- (010) orthorhombic Y$_2$Ti$_3$O$_9$ surface [Pnma, orthorhombic]: r2SCAN VBM depth below vacuum 5.8 eV
- ScZr2B2N2 [R-3m]: r2SCAN volume 11 Å3/atom
- cubic Os$_2$TaGa [Fm$\bar{3}$m, cubic]: r2SCAN+rVV10 magnetic moment per atom 0.0 Bohr magnetons per atom
- rhombohedral CsRb$_2$TlRe$_4$Te$_{10}$ [R3, rhombohedral]: r2SCAN+rVV10 ρ 6.41 g/cm³, formation energy ΔE$_{cp}$ relative to the most competing phases 29 meV/atom, cohesion energy 3.90 eV per atom
- (10$\bar{1}$2) hexagonal CoAl$_3$ surface [P6$_3$/mmc, hexagonal], no spin: r2SCAN electron work function 4.2 eV
- (131) monoclinic Sc$_6$O$_5$ surface [C2/m, monoclinic]: r2SCAN γ$_{surf}$ 1.1 J/m^2
- Hf2TaPt6 [Cmcm]: Meep, on r2SCAN (remark: a lower bound) polarization extinction ratio (PER) of the wire grid at 365 nm 67.6 dB
- monoclinic V$_3$Si$_2$O$_8$ [Pc, monoclinic]: r2SCAN+U ρ 4.25 g/cm³, formation energy ΔE$_{cp}$ relative to the most competing phases 26 meV/atom
- rhombohedral InSbSeS$_2$ [R$\bar{3}$m, rhombohedral]: r2SCAN+rVV10 ρ 5.16 g/cm³, formation energy ΔE$_{cp}$ relative to the most competing phases 64 meV/atom, cohesion energy 3.32 eV per atom
- InSbS3 [P21/m], (102) surface: r2SCAN+rVV10 γ$_{surf}$ 0.2 J/m^2
- maricite-type AgMnVO$_4$: r2SCAN+U magnetic moment per atom 0.0 Bohr magnetons per atom
- orthorhombic Cs$_3$WPTe$_3$ [Pnma, orthorhombic]: r2SCAN+rVV10 calculated E$_{gap}$ 1.3 eV